Crystal  Symmetry  Case  Method  Result  observed
BiInSTe2  R3m  -  r2SCAN+D3(BJ)  theoretical density 6.835 g/cm3; average nearest-neighbor distance ⟨dNN⟩ 2.909 Å; cell length a 4.146 Å; c-axis lattice parameter 59.85 Å; average In-site bond length (6 nearest neighbors) 2.830 Å  -
fluorite-type F2Sr  -  (110) in-plane biaxial strain of -1%  DFT (PBEsol)  theoretical density 4.399 g/cm3; average nearest-neighbor distance ⟨dNN⟩ 2.478 Å; shortest F–X distance (X in the first shell) 2.478 Å; distance from F to its farthest first-shell neighbor 2.498 Å; ε⊥ (normal to the (110) plane) 0.874 %  unstrained F2Sr (Fm-3m): density = 4.24 g/cm³ (theoretical full density)
ordered Mg0.5Zn0.5Se  No. 160  -  DFT (PBEsol)  theoretical density 4.243 g/cm3; average nearest-neighbor distance ⟨dNN⟩ 2.473 Å; cell length a 4.083 Å; c-axis lattice parameter 20.14 Å; average Se-site bond length (4 nearest neighbors) 2.507 Å  -
Al2PtTi  No. 31  -  DFT (PBEsol)  theoretical density 8.218 g/cm3; average nearest-neighbor distance ⟨dNN⟩ 2.686 Å; cell length a 4.350 Å; lattice parameter b 5.038 Å; c-axis lattice parameter 5.476 Å; average Pt-site bond length (12 nearest neighbors) 2.761 Å  -
H2InKO2  No. 5  -  DFT (PBEsol)  theoretical density 3.776 g/cm3; average nearest-neighbor distance ⟨dNN⟩ 1.480 Å; cell length a 7.649 Å; lattice parameter b 7.456 Å; c-axis lattice parameter 2.958 Å; angle between the a and c axes of the conventional cell 101.5 degrees  -
Al2BaO6Sn  No. 123  -  DFT (PBE)  theoretical density 6.050 g/cm3; average nearest-neighbor distance ⟨dNN⟩ 2.037 Å; cell length a 3.855 Å; c-axis lattice parameter 7.498 Å; average Sn-site bond length (12 nearest neighbors) 2.597 Å  -
Na2Te  No. 194  -  DFT (PBE)  theoretical density 3.360 g/cm3; average nearest-neighbor distance ⟨dNN⟩ 3.196 Å; cell length a 5.252 Å; c-axis lattice parameter 7.182 Å; average Te-site bond length (3 nearest neighbors) 3.032 Å  Na2Te (fluorite, Fm-3m): density = 2.93 g/cm³ (X-ray)
HfO6RuSn2  No. 123  -  DFT (PBEsol)  theoretical density 7.937 g/cm3; average nearest-neighbor distance ⟨dNN⟩ 2.144 Å; cell length a 3.997 Å; c-axis lattice parameter 8.026 Å; average Ru-site bond length (6 nearest neighbors) 1.985 Å  -